Calculated properties

HSE12 predicts that AgCu5Pt2 in I4/mmm (remark: doubtful: the cell and its end members may not have kept one structure) has an energy of mixing from PtCu3 and PtAg3 in the Pm-3m structure of 38.45 meV/atom.